Computed values

formula  symmetry  system  functional  remark  ionization potential [eV]
SnZnS2  -  Cu substituting for Zn in a sheet, 1 in 8  AM05  doubtful  5.6
TlCl2Br  Cm  sheet, 1 layer  HISS+SOC  doubtful  8.6
Cd3S2Te  Fdd2  (010) surface, 19.2 Å film  HISS+SOC  -  6.4
Ra2AsI  R-3m  (11-20) surface, 4.9 Å film  GGA-PBEsol  -  3.0
(11-20) ordered MgSe0.5Te0.5 surface  R3m, #160  6.6 Å thick layer  HSE06 hybrid DFT  -  6.2
YInSe3  P21/m  (010) surface, 6.2 Å film  HSE12  -  5.8
Mg2C3 (magnesium sesquicarbide)  C2/m, #12  (100) surface plane, 14.0 Å thick layer  N12-SX  -  4.2
PbCdBr2I2  C2/m, #12  free-standing 2D crystal, 2L  rVV10  -  6.5
BiBO3 (bismuth orthoborate)  P2_1/c, #14  (100) surface plane, 12.4 Å thick layer  HSE06 hybrid DFT  -  6.5
GaAl2Te3  C2/m, #12  free-standing 2D crystal, 1-layer  TASK  -  5.1
(001) Cr4SnS8 surface  F-43m, #216  5.0 Å thick layer  HSE06 hybrid DFT  -  5.9
BaSrO2  P-6m2  (11-20) surface, 7.3 Å film  HSE06 hybrid DFT  -  2.7